Q: What does r2SCAN+rVV10 give for MgMnSb2S4Br2 (space group C2/m)?
A: The enthalpy of formation is -0.9 eV per atom.

Q: What does r2SCAN give for a random solid solution of InN0.932Sb0.068 (space group P6_3mc)?
A: The enthalpy of formation is 0.0 eV per atom.